DFT results

According to PBEsol, P substituting for Si at the Σ5 (210)[001] symmetric tilt grain boundary in fluorite NiSi2 (one solute atom per 1.30 nm²) (remark: not checked against measurements) has an impurity segregation energy at the most favourable site with respect to a substitutional lattice site in bulk NiSi2 (negative = exothermic) of -0.69 eV.